DFT results

Compound	Case	Functional	Remark	Piezoelectric coefficient d$_{33}$ [pm/V]
polar orthorhombic (Pca21) Hf0.75Zr0.25O2 with La on 12.5% of the cation sites and compensating vacancies on 3.12% of the O sites	stress-free, one quasi-random Hf21Zr7La4O62 cell, single domain, axis 1 the long one and 3 along the polarization as counted from fluorite	DFT (LDA)	not checked against measurements; uncertain, as one strain is very soft; functionals disagree widely	-0.1